DFT results

cubic Ag15P4S16Cl3 (No. 220), +1.5% isotropic strain within the (110) plane
functional: r²SCAN
remark: doubtful: the cells may differ in a second way, such as a distortion that only some of them made, so their differences needn't come from the stated change
energy relative to the unstrained cell: 0.513 meV/atom
mean in-plane stress, positive in tension: 0.527 GPa

hexagonal In5PdY3 (No. 189), -1.5% [1-100] uniaxial strain
functional: PET-MAD-S 1.6 (machine-learned potential)
energy relative to the unstrained cell: 1.634 meV/atom
uniaxial stress, positive in tension: -1.407 GPa

tetragonal Zn2Rh4TiGe (No. 123), +2% isotropic strain within the (001) plane
functional: PET-MAD-S 1.6 (machine-learned potential)
energy relative to the unstrained cell: 8.077 meV/atom
mean in-plane stress, positive in tension: 4.851 GPa

trigonal ordered Mg0.2Hg0.8S (No. 156), -3% [1-100] uniaxial strain
functional: GGA-PBEsol
energy relative to the unstrained cell: 3.014 meV/atom
uniaxial stress, positive in tension: -1.252 GPa

monoclinic ordered InBr0.8I0.2 (No. 12), strained +3.6% in shear between [001] and [010]
functional: GGA-PBEsol
energy relative to the unstrained cell: 1.961 meV/atom
shear stress: 0.519 GPa

monoclinic PtPdFe2Te8 (No. 12), -1% isotropic strain within the (001) plane
functional: PET-OMat-S (machine-learned potential)
energy relative to the unstrained cell: 0.957 meV/atom
mean in-plane stress, positive in tension: -0.642 GPa

orthorhombic Nb2HfP (No. 63), +1.5% isotropic strain within the (001) plane
functional: PET-OMat-S (machine-learned potential)
energy relative to the unstrained cell: 5.990 meV/atom
mean in-plane stress, positive in tension: 3.579 GPa

orthorhombic SnCa2O4 (No. 55), -1.5% isotropic strain within the (001) plane
functional: PET-MAD-S 1.6 (machine-learned potential)
energy relative to the unstrained cell: 4.889 meV/atom
mean in-plane stress, positive in tension: -4.025 GPa

Fe3CoPd2Ni6 (P4mm), +0.5% biaxial strain in the (110) plane
functional: EAM (force field)
energy relative to the unstrained cell: 0.420 meV/atom
mean in-plane stress, positive in tension: 1.135 GPa

tetragonal Co8RhPt (No. 83), +3% equibiaxial strain in (001), other strain components zero
functional: GGA-PBEsol
remark: doubtful
energy relative to the unstrained cell: 29.87 meV/atom

cubic CS2 (No. 205), +1.6% equibiaxial strain in (001), other strain components zero
functional: SevenNet-l3i5+D3(BJ) (machine-learned potential)
energy relative to the unstrained cell: 0.792 meV/atom
mean in-plane stress, positive in tension: 0.272 GPa

tetragonal Ga5Cu2Ti (No. 139), +1% equibiaxial strain in (001), other strain components zero
functional: PET-OMAD-S (machine-learned potential)
energy relative to the unstrained cell: 2.028 meV/atom
mean in-plane stress, positive in tension: 2.228 GPa